DFT results

[r2SCAN+rVV10] RbInSiTe₄ (space group P2₁/m, monoclinic): formation energy from the elements = -0.48 eV/atom
[DFT (r2SCAN)] Mn₄Ge₂CN (space group P3̄m1, trigonal): formation energy from the elements = -0.19 eV/atom
[DFT (r2SCAN)] Ca2Au4Al3 (space group Cmce): formation energy from the elements = -0.69 eV/atom
[r2SCAN+rVV10] La₂IBr₂ (space group C2/m, monoclinic): formation energy from the elements = -1.72 eV/atom
[DFT (r2SCAN)] Ba₈PdAu₂ (space group C2/m, monoclinic): formation energy from the elements = -0.42 eV/atom
[DFT (r2SCAN)] LaCrB₄ (space group Pbam, orthorhombic): formation energy from the elements = -0.49 eV/atom
[DFT (r2SCAN)] K₃CuSn₄ (space group Pmmn, orthorhombic): formation energy from the elements = -0.28 eV/atom
[r2SCAN+rVV10] Zr2GeSiTe2 (space group P-4m2): formation energy from the elements = -0.91 eV/atom
[DFT (r2SCAN)] Na₂In₂SiS₆ (space group Cc, monoclinic): formation energy from the elements = -1.03 eV/atom
[DFT (r2SCAN)] AgTaO2(SeO3) (space group Pbcm): formation energy from the elements = -1.73 eV/atom
[DFT (r2SCAN)] DyPdPb (space group P-62m): formation energy from the elements = -0.82 eV/atom
[r2SCAN+rVV10] CaYb₂SbBr₃ (space group P4/mmm, tetragonal): formation energy from the elements = -1.86 eV/atom